At the TM level, cadmium on the aluminum site (Cd_Al) in trigonal AlC2Ta2Zr3 (P3m1) (1 in 4) shows a near-Fermi-level density of states (DOS, window half-width ≈ 0.4 eV) of 0.662 states/eV per atom.